Simulation summary

compound & space group & theory & heat of formation [eV/atom] \\
\hline
In$_{3}$Ga$_{2}$AlAs$_{3}$N$_{3}$ & No. 156 & PET-MAD-S 1.6 (machine-learned potential) & -0.18 \\